tetragonal P4mm PbTiO3(001) ferroelectric capacitor with Cu(001) electrodes under short-circuit boundary conditions, 17 cation planes thick, ending in PbO, fcc Cu strained to fit the film, abrupt single-domain model by r2SCAN+rVV10 (remark: the same calculation in HSE06 missed its lab check; the electrode is strained by up to 8.7%; a band edge is near the Fermi level in r2SCAN+rVV10, so carriers may spill into the film) => electron barrier (interface that the polarization points away from) 1.33 eV, electron barrier (interface that the polarization points toward) 0.24 eV, hole barrier (interface that the polarization points away from) 0.68 eV, hole barrier (interface that the polarization points toward) 1.76 eV
a shorted capacitor of polar (Pca21) Hf0.5Zr0.5O2 (001) between Si-ended CoSi2(001) electrodes, 8 cation planes thick, ordered alloy, fluorite-type CoSi2 strained to fit the film, abrupt single-domain model, polarization counted from cubic fluorite by HSE06 band edges on the r2SCAN+rVV10 line-up (remark: this method missed its lab check; the electrode is strained by up to 5.1%) => electron barrier (interface that the polarization points away from) 1.99 eV, electron barrier (interface that the polarization points toward) 1.89 eV, hole barrier (interface that the polarization points away from) 3.75 eV, hole barrier (interface that the polarization points toward) 3.85 eV
(0001)-oriented wurtzite-type Al0.67Sc0.33N between W-terminated WN(0001) electrodes at zero bias, 8 cation layers thick, ordered alloy with zigzag minority-cation chains, NiAs-type WN strained to match the film, abrupt interfaces, single domain by TASK on r2SCAN+rVV10 geometries (remark: the same calculation in HSE06 missed its lab check) => electron barrier (interface that the polarization points away from) 0.89 eV, electron barrier (interface that the polarization points toward) 1.92 eV, hole barrier (interface that the polarization points away from) 3.11 eV, hole barrier (interface that the polarization points toward) 2.08 eV
tetragonal P4mm BaTiO3(001) ferroelectric capacitor with Pt(001) electrodes under short-circuit boundary conditions, 17 cation planes thick, ending in TiO2, fcc Pt strained to fit the film, abrupt single-domain model by HSE06 band edges on the r2SCAN+rVV10 line-up (remark: this method missed its lab check; carriers spilled into the film in r2SCAN+rVV10, so barriers and fields reflect a pinned band edge, not the interface) => electron barrier (interface that the polarization points away from) 0.71 eV, electron barrier (interface that the polarization points toward) 0.10 eV, hole barrier (interface that the polarization points away from) 2.61 eV, hole barrier (interface that the polarization points toward) 3.22 eV
a shorted capacitor of polar (Pca21) Hf0.5Zr0.5O2 (001) between W(110) electrodes, 8 cation planes thick, ordered alloy, bcc W strained to fit the film, abrupt single-domain model, polarization counted from cubic fluorite, with 1/2 O removed and 1/2 F added for each outermost cation at its top interface, polarized away from the top interface by TASK on r2SCAN+rVV10 geometries (remark: the same calculation in HSE06 missed its lab check) => electron barrier (interface that the polarization points away from) 1.70 eV, electron barrier (interface that the polarization points toward) 2.26 eV, hole barrier (interface that the polarization points away from) 3.65 eV, hole barrier (interface that the polarization points toward) 3.09 eV
short-circuited Ta(110)/Pca2_1-ZrO2(001)/Ta(110) heterostructure, 8 cation layers thick, bcc Ta strained to match the film, single domain with abrupt interfaces, polarization relative to cubic fluorite by PBEsol with a finer k-mesh on r2SCAN+rVV10 geometries (remark: the same calculation in HSE06 missed its lab check) => electron barrier (interface that the polarization points away from) 0.89 eV, electron barrier (interface that the polarization points toward) 1.05 eV, hole barrier (interface that the polarization points away from) 2.98 eV, hole barrier (interface that the polarization points toward) 2.82 eV
tetragonal P4mm PbTiO3(001) ferroelectric capacitor with Pd(001) electrodes under short-circuit boundary conditions, 16 cation planes thick, ending in TiO2 below and PbO above, fcc Pd strained to fit the film, abrupt single-domain model, polarized toward the top interface by RPBE on r2SCAN+rVV10 geometries (remark: the same calculation in HSE06 missed its lab check) => electron barrier (interface that the polarization points away from) 0.99 eV, electron barrier (interface that the polarization points toward) 0.53 eV, hole barrier (interface that the polarization points away from) 0.77 eV, hole barrier (interface that the polarization points toward) 1.23 eV
short-circuited metal-insulator-metal stack (metal: Pt(111), insulator: wurtzite Al0.67Sc0.33N(0001)), 8 cation planes thick, ordered alloy with zigzag chains of the rarer cation, at -1% biaxial strain, fcc Pt strained to fit the film, abrupt single-domain model by spin-polarized r2SCAN+rVV10 on geometries relaxed without spin (remark: the same calculation in HSE06 missed its lab check) => electron barrier (interface that the polarization points away from) 2.00 eV, electron barrier (interface that the polarization points toward) 2.35 eV, hole barrier (interface that the polarization points away from) 1.47 eV, hole barrier (interface that the polarization points toward) 1.11 eV
a shorted capacitor of polar (Pca21) Hf0.5Zr0.5O2 (111) between Ru(0001) electrodes, 6 cation planes thick, ordered alloy, hcp Ru strained to fit the film, abrupt single-domain model, polarization counted from cubic fluorite, with 1/2 H added for each outermost cation at its top interface, polarized away from the top interface by HSE06 band edges on the r2SCAN+rVV10 line-up (remark: this method missed its lab check) => electron barrier (interface that the polarization points away from) 2.32 eV, electron barrier (interface that the polarization points toward) 2.45 eV, hole barrier (interface that the polarization points away from) 3.42 eV, hole barrier (interface that the polarization points toward) 3.28 eV
tetragonal (P4mm) KNbO3(001) sandwiched between RuO2-terminated SrRuO3(001) electrodes under short-circuit conditions, abrupt interfaces, cubic-phase perovskite SrRuO3 strained to match a single-domain, KO-terminated film of 17 cation planes by RPBE on r2SCAN+rVV10 geometries (remark: the same calculation in HSE06 missed its lab check; sensitive to spin; a band edge may be pinned at the Fermi level) => electron barrier (interface that the polarization points away from) 0.96 eV, electron barrier (interface that the polarization points toward) 0.13 eV, hole barrier (interface that the polarization points away from) 0.67 eV, hole barrier (interface that the polarization points toward) 1.51 eV
wurtzite-structured AlN(0001) thin film with titanium (0001) top and bottom electrodes shorted together, 8 cation planes thick, hcp Ti strained to fit the film, single domain by TASK on r2SCAN+rVV10 geometries (remark: the same calculation in HSE06 missed its lab check; the electrode is strained by up to 5.9%; an interface reacted) => electron barrier (interface that the polarization points away from) 2.82 eV, electron barrier (interface that the polarization points toward) 4.12 eV, hole barrier (interface that the polarization points away from) 3.23 eV, hole barrier (interface that the polarization points toward) 1.92 eV
short-circuited metal-insulator-metal stack (metal: Al(111), insulator: wurtzite Al0.67Sc0.33N(0001)), 16 cation layers thick, ordered alloy with minority cations in zigzag chains, fcc Al strained to match the film, abrupt interfaces, single domain by HSE06 band edges on the r2SCAN+rVV10 line-up (remark: this method missed its lab check; an electrode reconstructed) => electron barrier (interface that the polarization points away from) 1.25 eV, electron barrier (interface that the polarization points toward) 1.45 eV, hole barrier (interface that the polarization points away from) 2.98 eV, hole barrier (interface that the polarization points toward) 2.77 eV
TiN/o-Hf0.5Zr0.5O2/TiN stack in short circuit ((001)-oriented Pca2_1 film, Ti-terminated (111) electrodes), 8 cation planes thick, ordered alloy, rock-salt TiN strained to fit the film, abrupt single-domain model, polarization counted from cubic fluorite, with 1 O added for each outermost cation at its top interface, polarized toward the top interface by LDA on r2SCAN+rVV10 geometries (remark: the same calculation in HSE06 missed its lab check; a band edge is near the Fermi level in r2SCAN+rVV10, so carriers may spill into the film) => electron barrier (interface that the polarization points away from) 0.70 eV, electron barrier (interface that the polarization points toward) 0.25 eV, hole barrier (interface that the polarization points away from) 3.30 eV, hole barrier (interface that the polarization points toward) 3.74 eV
zero-bias (short-circuit) FE-HfO2(001) (Pca2_1) capacitor with two NiO2-terminated LaNiO3(001) contacts, 8 cation planes thick, cubic perovskite LaNiO3 strained to fit the film, abrupt single-domain model, polarization counted from cubic fluorite by PBEsol on r2SCAN+rVV10 geometries (remark: the same calculation in HSE06 missed its lab check; the electrode is strained by up to 6.6%; an electrode reconstructed; a band edge is near the Fermi level in r2SCAN+rVV10, so carriers may spill into the film) => electron barrier (interface that the polarization points away from) 4.29 eV, electron barrier (interface that the polarization points toward) 4.07 eV, hole barrier (interface that the polarization points away from) 0.08 eV, hole barrier (interface that the polarization points toward) 0.30 eV
tetragonal (P4mm) BaTiO3(001) sandwiched between RuO2-terminated SrRuO3(001) electrodes under short-circuit conditions, 17 cation planes thick, ending in BaO, cubic perovskite SrRuO3 strained to fit the film, abrupt single-domain model, with Ca in place of all the outermost cations at its top interface, polarized away from the top interface by PBEsol on r2SCAN+rVV10 geometries (remark: the same calculation in HSE06 missed its lab check; sensitive to spin; a band edge is near the Fermi level in r2SCAN+rVV10, so carriers may spill into the film) => electron barrier (interface that the polarization points away from) 0.79 eV, electron barrier (interface that the polarization points toward) 0.08 eV, hole barrier (interface that the polarization points away from) 1.01 eV, hole barrier (interface that the polarization points toward) 1.73 eV
a shorted capacitor of polar (Pca21) Hf0.5Zr0.5O2 (001) between Ag(111) electrodes, 8 cation planes thick, ordered alloy, fcc Ag strained to fit the film, abrupt single-domain model, polarization counted from cubic fluorite by PBEsol with a finer k-mesh on r2SCAN+rVV10 geometries (remark: the same calculation in HSE06 missed its lab check) => electron barrier (interface that the polarization points away from) 1.65 eV, electron barrier (interface that the polarization points toward) 1.80 eV, hole barrier (interface that the polarization points away from) 2.39 eV, hole barrier (interface that the polarization points toward) 2.24 eV
tetragonal (P4mm) PbZr0.5Ti0.5O3(001) sandwiched between NiO2-terminated LaNiO3(001) electrodes under short-circuit conditions, 17 cation planes thick, ending in PbO, ordered alloy, cubic perovskite LaNiO3 strained to fit the film, abrupt single-domain model by HSE06 band edges on the r2SCAN+rVV10 line-up (remark: this method missed its lab check; the electrode is strained by up to 5.1%; sensitive to spin; carriers spilled into the film in r2SCAN+rVV10, so barriers and fields reflect a pinned band edge, not the interface) => electron barrier (interface that the polarization points away from) 3.37 eV, electron barrier (interface that the polarization points toward) 1.93 eV, hole barrier (interface that the polarization points away from) 0.18 eV, hole barrier (interface that the polarization points toward) 1.62 eV
WSi2(001)/Pca2_1-HfO2(001)/WSi2(001) junction in short circuit with Si termination of both electrodes, 8 cation planes thick, tetragonal WSi2 strained to fit the film, abrupt single-domain model, polarization counted from cubic fluorite by PBEsol on r2SCAN+rVV10 geometries (remark: the same calculation in HSE06 missed its lab check) => electron barrier (interface that the polarization points away from) 1.62 eV, electron barrier (interface that the polarization points toward) 2.23 eV, hole barrier (interface that the polarization points away from) 2.82 eV, hole barrier (interface that the polarization points toward) 2.21 eV
tetragonal P4mm BaTiO3(001) ferroelectric capacitor with Ir(001) electrodes under short-circuit boundary conditions, 16 cation planes thick, ending in TiO2 below and BaO above, fcc Ir strained to fit the film, abrupt single-domain model, polarized away from the top interface by TASK on r2SCAN+rVV10 geometries (remark: the same calculation in HSE06 missed its lab check; carriers spilled into the film in r2SCAN+rVV10, so barriers and fields reflect a pinned band edge, not the interface) => electron barrier (interface that the polarization points away from) -0.04 eV, electron barrier (interface that the polarization points toward) -0.20 eV, hole barrier (interface that the polarization points away from) 2.65 eV, hole barrier (interface that the polarization points toward) 2.82 eV
a shorted capacitor of tetragonal (P4mm) PbTiO3 (001) between SrO-ended SrRuO3(001) electrodes, 17 cation planes thick, ending in TiO2, cubic perovskite SrRuO3 strained to fit the film, abrupt single-domain model, with Al in place of all the outermost cations at its top interface, polarized toward the top interface, reached by spontaneous reversal from the opposite polarity by TASK on r2SCAN+rVV10 geometries (remark: the same calculation in HSE06 missed its lab check; sensitive to spin; carriers spilled into the film in r2SCAN+rVV10, so barriers and fields reflect a pinned band edge, not the interface) => electron barrier (interface that the polarization points away from) 2.41 eV, electron barrier (interface that the polarization points toward) 1.31 eV, hole barrier (interface that the polarization points away from) 0.11 eV, hole barrier (interface that the polarization points toward) 1.20 eV
a shorted capacitor of polar (Pca21) Hf0.5Zr0.5O2 (001) between W-ended WN(0001) electrodes, 8 cation planes thick, ordered alloy, NiAs-type WN strained to fit the film, abrupt single-domain model, polarization counted from cubic fluorite by PBEsol in Quantum ESPRESSO on r2SCAN+rVV10 geometries (remark: the same calculation in HSE06 missed its lab check; the electrode is strained by up to 7.2%) => electron barrier (interface that the polarization points away from) 1.87 eV, electron barrier (interface that the polarization points toward) 1.81 eV, hole barrier (interface that the polarization points away from) 2.20 eV, hole barrier (interface that the polarization points toward) 2.26 eV
a shorted capacitor of polar (Pca21) Hf0.5Zr0.5O2 (001) between Mo(110) electrodes, 8 cation planes thick, ordered alloy, bcc Mo strained to fit the film, abrupt single-domain model, polarization counted from cubic fluorite, with 1/6 O added for each outermost cation at its top interface, polarized toward the top interface by HSE06 band edges on the r2SCAN+rVV10 line-up (remark: this method missed its lab check) => electron barrier (interface that the polarization points away from) 2.07 eV, electron barrier (interface that the polarization points toward) 1.96 eV, hole barrier (interface that the polarization points away from) 3.71 eV, hole barrier (interface that the polarization points toward) 3.82 eV
short-circuited metal-insulator-metal stack (metal: Ir(111), insulator: wurtzite Zn0.67Mg0.33O(0001)), 8 cation layers thick, ordered alloy with minority cations in zigzag chains, fcc Ir strained to match the film, abrupt interfaces, single domain by PBEsol on r2SCAN+rVV10 geometries (remark: the same calculation in HSE06 missed its lab check; a band edge is near the Fermi level in r2SCAN+rVV10, so carriers may spill into the film) => electron barrier (interface that the polarization points away from) -0.24 eV, electron barrier (interface that the polarization points toward) 0.63 eV, hole barrier (interface that the polarization points away from) 1.85 eV, hole barrier (interface that the polarization points toward) 0.98 eV
wurtzite-structured GaN(0001) thin film with ruthenium (0001) top and bottom electrodes shorted together, 8 cation planes thick, hcp Ru strained to fit the film, abrupt single-domain model by self-consistent HSE06 on r2SCAN+rVV10 geometries (remark: the same calculation in HSE06 missed its lab check; in GaN, electron barriers came out too high and hole barriers too low; a hybrid is unreliable in the metal) => electron barrier (interface that the polarization points away from) 1.53 eV, electron barrier (interface that the polarization points toward) 2.05 eV, hole barrier (interface that the polarization points away from) 1.71 eV, hole barrier (interface that the polarization points toward) 1.19 eV